Calculated properties

| crystal | symmetry | system | functional | distance between the Ga-O neighbours that the load stretches most (at 0% shear strain) [Å] | distance between the Ga-O neighbours that the load stretches most (at 1.4% shear strain) [Å] | distance between the Ga-O neighbours that the load stretches most (at 3.5% shear strain) [Å] | distance between the Ga-O neighbours that the load stretches most (at 7% shear strain) [Å] | distance between the Ga-O neighbours that the load stretches most (at 10.5% shear strain) [Å] | distance between the Ga-O neighbours that the load stretches most (at 14% shear strain) [Å] |
|---|---|---|---|---|---|---|---|---|---|
| Ga2O3 | C2/m | β-gallia-type structure, axes b < c < a, β = 104°, in shear on (100) along [001], other stresses relaxed | r2SCAN | 2.016 | 2.016 | 2.017 | 2.023 | 2.038 | 2.064 |